Calculated properties

Task: estimate the PBEsol+SOC result for U2N2Te (space group I4/mmm) (+5.4% shear strain between [100] and [001]).
Answer: calculated band-gap energy 0.00 eV

Q: What does WC give for PtAu (space group Pm-3m)?
A: The density of states within about 0.2 eV of the Fermi energy is 0.794 states/eV per atom and the average vF is 4.290 10⁵ m/s.

Task: estimate the GGA-PBEsol result for okayamalite (Ca2B2SiO7).
Answer: average electron effective mass 0.56 m_0

Q: What does DFT-LDA give for HfZrNbSe6 (space group P3m1)?
A: The density of states within about 0.2 eV of the Fermi energy is 0.889 states/eV per atom.